We ran HSE12s on a neutral vacant aluminum site (next to 2 Al, 4 B and 8 Ru) in Al3Ru4B2 [No. 123] (36 atoms/cell) and found that its density of states within about 0.4 eV of the Fermi level is 0.244 states/eV per atom. When a bismuth dopant on a platinum site (next to 1 S, 1 Se and 4 Te) in Pt4SSe4Te3 [No. 1] (1/8 substitution) is calculated with rVV10, the density of states within about 0.4 eV of the Fermi level is 0.336 states/eV per atom. When AlAuCa [No. 62] is calculated with hybrid DFT (HSE06), the density of states within about 0.4 eV of the Fermi level is 0.341 states/eV per atom. We ran hybrid DFT (HSE06) on a platinum dopant on a silver site (14-fold site) in Ag3PdLa4 [No. 123] (1/12 substitution) and found that its density of states within about 0.4 eV of the Fermi level is 0.710 states/eV per atom. When a neutral vacant strontium site (next to 4 Rh and 4 Si) in Rh2Sr2GeSi [No. 99] (24 atoms/cell) is calculated with DFT (r2SCAN), the density of states within about 0.4 eV of the Fermi level is 0.508 states/eV per atom. We ran optPBE-vdW on a boron dopant on a selenium site in a sheet of Pd2Te2SeS (1/4 substitution) and found that its density of states within about 0.4 eV of the Fermi level is 0.480 states/eV per atom. When Co2Y7Te2 [No. 44] is calculated with hybrid DFT (HSE06), the density of states within about 0.4 eV of the Fermi level is 0.633 states/eV per atom. We ran DFT (r2SCAN) on Ni substituting for Co (6-fold site) in YCo4Al [P-6m2] (1 in 24) and found that its density of states within about 0.4 eV of the Fermi level is 0.783 states/eV per atom, its spin polarisation near the Fermi level is -50.23 %, its net spin moment of the cell is 32.02 μB and its largest spin moment on one atom is 1.804 μB.